At the PBEsol+DMFT level, Au₂FeGa₄Re (P2/m, no. 10) (2 + 2 superlattice) shows a largest long-lived d-shell local moment in the paramagnetic state of 0.969 Bohr magnetons, a maximum equal-time d-shell moment of 1.946 Bohr magnetons and a quasiparticle mass renormalisation of 1.729.